DFT results

crystal & space group & system & method & longest distance from Pd to its first shell of neighbours [Å] & mean transverse strain [%] \\
\hline
Pd₁₀S₇Se & P1, #1 & uniaxially strained by +1% along [010] & DFT-r2SCAN & 2.717 & -0.416 \\